Computed values

When the 237Np Mössbauer resonance in BaNpS3 (Pnma) is calculated with r2SCAN+rVV10, the Np IS vs. NpAl2 is -5 mm/s. When the 237Np Mössbauer resonance in F11Np2Ra (Ibam) is calculated with r²SCAN, the Np IS vs. NpAl2 is -23 mm/s. When the 237Np Mössbauer resonance in Cl4NpO (I4/m) is calculated with r2SCAN+rVV10, the Np IS vs. NpAl2 is -50 mm/s. We ran r2SCAN+rVV10 on the 237Np Mössbauer resonance in Cs2LiNp2S6 (C2/m) and found that its Np IS vs. NpAl2 is -13 mm/s. When the 237Np Mössbauer spectrum of K3Np2PuS6 (C2/m) is calculated with r2SCAN+rVV10, the Np IS vs. NpAl2 is 21 mm/s. When the 237Np Mössbauer resonance in Ca2Na3NpS6 (C2/m) is calculated with r²SCAN, the Np IS vs. NpAl2 is -20 mm/s. When the 237Np Mössbauer resonance in NpO4Rb (P2_1/c) is calculated with r²SCAN, the Np IS vs. NpAl2 is -76 mm/s, the e²qQ for Np is 160.75 mm/s, the EFG V_zz (Np) is 82.2 ×10²¹ V/m² and the η of the EFG at Np is 0.49. We ran r2SCAN+rVV10 on the 237Np Mössbauer resonance in Cs2NpS6Sr2 (C2/m) and found that its Np IS vs. NpAl2 is -35 mm/s.